{"compound": "Ba2Lu2O5", "space_group": "P4/mmm", "system": "-1.5% biaxial strain parallel to (001)", "method": "PBEsol", "energy relative to the unstrained cell [meV/atom]": 5.655, "mean in-plane stress, positive in tension [GPa]": -3.602}
{"compound": "AlN7Sc6", "space_group": "Immm", "system": "+1.6% biaxial strain parallel to (001)", "method": "PBEsol", "energy relative to the unstrained cell [meV/atom]": 8.332, "mean in-plane stress, positive in tension [GPa]": 7.557}
{"compound": "Ga3AlPAs3", "space_group": "Pmm2", "system": "+0.75% uniaxial strain along [010]", "method": "PBEsol+D3", "energy relative to the unstrained cell [meV/atom]": 0.441, "uniaxial stress, positive in tension [GPa]": 0.843}
{"compound": "ordered Hf0.5Zr0.5S2", "space_group": "P2/m", "system": "-3% [010] uniaxial strain, lateral dimensions fixed", "method": "r2SCAN+D3(BJ)", "energy relative to the unstrained cell [meV/atom]": 9.922, "uniaxial stress, positive in tension [GPa]": -4.794}
{"compound": "ZnTe", "space_group": "P6422", "system": "+2.4% biaxial strain in the (11-20) plane, other dimensions held", "method": "r2SCAN", "energy relative to the unstrained cell [meV/atom]": 11.53, "mean in-plane stress, positive in tension [GPa]": 2.817}
{"compound": "RbTaF6", "space_group": "Fm-3m", "system": "+2% uniaxial strain along [001], other dimensions held", "method": "r2SCAN+D3(BJ)-ATM", "energy relative to the unstrained cell [meV/atom]": 1.110, "uniaxial stress, positive in tension [GPa]": 0.634}
{"compound": "AlBGa2P4", "space_group": "Amm2", "system": "under uniaxial strain of -1.5% in the [010] direction", "method": "LDA", "energy relative to the unstrained cell [meV/atom]": 2.150, "uniaxial stress, positive in tension [GPa]": -2.581}
{"compound": "ordered AlP0.5Sb0.5", "space_group": "P3m1", "system": "under uniaxial strain of +1.5% in the [11-20] direction", "method": "TM", "energy relative to the unstrained cell [meV/atom]": 1.579, "uniaxial stress, positive in tension [GPa]": 1.385}
{"compound": "CuInSSe", "space_group": "I212121", "system": "under uniaxial strain of -2.25% in the [001] direction", "method": "LDA", "energy relative to the unstrained cell [meV/atom]": 1.509, "uniaxial stress, positive in tension [GPa]": -0.957}
{"compound": "Mg2CuAlSe4", "space_group": "I-42m", "system": "-3% biaxial strain in the (100) plane", "method": "r2SCAN", "energy relative to the unstrained cell [meV/atom]": 8.906, "mean in-plane stress, positive in tension [GPa]": -2.034}
{"compound": "Ge3PbSi3Sn", "space_group": "Pm", "system": "-2% biaxial strain parallel to (001)", "method": "PET-OMAD-S (machine-learned potential)", "energy relative to the unstrained cell [meV/atom]": 7.087, "mean in-plane stress, positive in tension [GPa]": -2.286}
{"compound": "montroydite (HgO)", "space_group": "Pnma", "system": "+2.25% shear strain between [100] and [001]", "method": "LDA", "energy relative to the unstrained cell [meV/atom]": 0.233, "shear stress [GPa]": 0.218}
{"compound": "InSe", "space_group": "C2/m", "system": "+1.5% biaxial strain in the (100) plane", "method": "optB88-vdW", "remark": "doubtful: it relaxed to a cell whose proportions differ from the given one's by over 8%", "energy relative to the unstrained cell [meV/atom]": 1.716, "mean in-plane stress, positive in tension [GPa]": 0.704}
{"compound": "KNbO3", "space_group": "P4mm", "system": "-1% uniaxial strain along [001]", "method": "PBEsol", "energy relative to the unstrained cell [meV/atom]": 0.561, "uniaxial stress, positive in tension [GPa]": -1.438}
{"compound": "CoF6Sr", "space_group": "R-3m", "system": "under uniaxial strain of +1.5% in the [1-100] direction", "method": "PET-OMat-S (machine-learned potential)", "energy relative to the unstrained cell [meV/atom]": 0.224, "uniaxial stress, positive in tension [GPa]": 0.330}
{"compound": "Zn2GaPN4", "space_group": "I-4", "system": "+3% biaxial strain in the (001) plane, other dimensions held", "method": "LDA", "energy relative to the unstrained cell [meV/atom]": 24.65, "mean in-plane stress, positive in tension [GPa]": 11.87}
{"compound": "Ge2SSn2Te3", "space_group": "R3m", "system": "+3% biaxial strain parallel to (0001)", "method": "PET-OMat-S (machine-learned potential)", "energy relative to the unstrained cell [meV/atom]": 8.976, "mean in-plane stress, positive in tension [GPa]": 1.642}
{"compound": "MnPd2Pb", "space_group": "Fm-3m", "system": "+2.4% biaxial strain in the (001) plane", "method": "TM", "remark": "doubtful", "energy relative to the unstrained cell [meV/atom]": 2.387}
{"compound": "In2C3N6", "space_group": "C2/m", "system": "-3% uniaxial strain along [100]", "method": "r2SCAN+D4", "energy relative to the unstrained cell [meV/atom]": 2.486, "uniaxial stress, positive in tension [GPa]": -2.311}
{"compound": "ordered Mg0.5Cd0.5Se", "space_group": "P-4m2", "system": "-0.75% biaxial strain parallel to (100)", "method": "LDA", "energy relative to the unstrained cell [meV/atom]": 0.805, "mean in-plane stress, positive in tension [GPa]": -0.586}
{"compound": "MgZnSe2", "space_group": "P3m1", "system": "-3% uniaxial strain along [0001], other dimensions held", "method": "WC", "energy relative to the unstrained cell [meV/atom]": 6.445, "uniaxial stress, positive in tension [GPa]": -2.737}
{"compound": "InS2Sc", "space_group": "R-3m", "system": "-0.5% biaxial strain parallel to (0001)", "method": "r2SCAN", "energy relative to the unstrained cell [meV/atom]": 0.479, "mean in-plane stress, positive in tension [GPa]": -0.567}
{"compound": "InB4NAs4", "space_group": "R3m", "system": "+2.4% biaxial strain in the (10-10) plane, other dimensions held", "method": "r2SCAN", "energy relative to the unstrained cell [meV/atom]": 16.91, "mean in-plane stress, positive in tension [GPa]": 7.501}
{"compound": "Cl6Cs2Pu", "space_group": "P-3m1", "system": "+2.4% biaxial strain parallel to (11-20)", "method": "PET-OMat-S (machine-learned potential)", "energy relative to the unstrained cell [meV/atom]": 1.980, "mean in-plane stress, positive in tension [GPa]": 0.359}